DFT results

r2SCAN+U gives Fe1 O6 Pt1 Sr2 (P2₁/c) (at 300 K) a lattice thermal conductivity of 2.6 W/mK, an isotope-pure lattice thermal conductivity (LTC) of 2.6 W/mK, a phonon thermal conductivity κph in grains of size 100 nm of 2.2 W/mK, a lattice component of thermal diffusivity of 0.94 mm²/s, a volumetric heat capacity at constant volume of 2.79 MJ/(m³ K) and a heat-capacity-weighted mean anharmonic linewidth relative to frequency (%) of 3.3.
r2SCAN+rVV10 predicts that In1 Se3 (P1) (at 600 K) has a lattice thermal conductivity of 0.72 W/mK, an isotope-pure lattice thermal conductivity (LTC) of 0.73 W/mK, a phonon thermal conductivity κph in grains of size 100 nm of 0.62 W/mK, a lattice component of thermal diffusivity of 0.51 mm²/s, a volumetric heat capacity at constant volume of 1.43 MJ/(m³ K) and a heat-capacity-weighted mean anharmonic linewidth relative to frequency (%) of 4.6.
r2SCAN+U predicts that Bi2 Ni1 O6 Zr1 (P2₁/c) (at 300 K) has a lattice thermal conductivity of 1.6 W/mK, an isotope-pure lattice thermal conductivity (LTC) of 1.6 W/mK, a phonon thermal conductivity κph in grains of size 100 nm of 1.4 W/mK, a lattice component of thermal diffusivity of 0.59 mm²/s, a volumetric heat capacity at constant volume of 2.70 MJ/(m³ K) and a heat-capacity-weighted mean anharmonic linewidth relative to frequency (%) of 5.9.
DFT (r2SCAN) predicts that Cr4 Mg1 Se8 (F-43m) (at 300 K) (remark: metallic, and in good metals electrons carry most of the heat; the lattice part leaves out scattering by electrons, so may be too high) has a lattice thermal conductivity of 3.7 W/mK, an isotope-pure lattice thermal conductivity (LTC) of 3.7 W/mK, a phonon thermal conductivity κph in grains of size 100 nm of 2.2 W/mK, a lattice component of thermal diffusivity of 2.1 mm²/s, a volumetric heat capacity at constant volume of 1.77 MJ/(m³ K) and a heat-capacity-weighted mean anharmonic linewidth relative to frequency (%) of 1.4.
DFT (r2SCAN) predicts that Ba3 O9 Sc2 W1 (P-3m1) (at 600 K) has a lattice contribution to the thermal conductivity parallel to a of 2.8 W/mK, a lattice thermal conductivity κl in the b direction of 2.8 W/mK and a LTC along the c-axis of 2.9 W/mK.
DFT (r2SCAN) predicts that Mg2SeS (R-3m) (at 300 K) has a lattice thermal conductivity of 5.5 W/mK, an isotope-pure lattice thermal conductivity (LTC) of 5.7 W/mK, a phonon thermal conductivity κph in grains of size 100 nm of 4.1 W/mK, a lattice component of thermal diffusivity of 2.8 mm²/s, a volumetric heat capacity at constant volume of 2.01 MJ/(m³ K) and a heat-capacity-weighted mean anharmonic linewidth relative to frequency (%) of 2.2.
r2SCAN+rVV10 predicts that chalcopyrite MgSnAs₂ (at 600 K) has a lattice thermal conductivity of 5.8 W/mK, an isotope-pure lattice thermal conductivity (LTC) of 5.8 W/mK, a phonon thermal conductivity κph in grains of size 100 nm of 2.9 W/mK, a lattice component of thermal diffusivity of 3.9 mm²/s, a volumetric heat capacity at constant volume of 1.49 MJ/(m³ K) and a heat-capacity-weighted mean anharmonic linewidth relative to frequency (%) of 2.0.
DFT (r2SCAN) predicts that YCu3O2(SeO3)2Cl (Pmmn) (at 300 K) has a lattice thermal conductivity of 1.2 W/mK, an isotope-pure lattice thermal conductivity (LTC) of 1.3 W/mK, a phonon thermal conductivity κph in grains of size 100 nm of 1.2 W/mK, a lattice component of thermal diffusivity of 0.53 mm²/s, a volumetric heat capacity at constant volume of 2.34 MJ/(m³ K) and a heat-capacity-weighted mean anharmonic linewidth relative to frequency (%) of 7.0.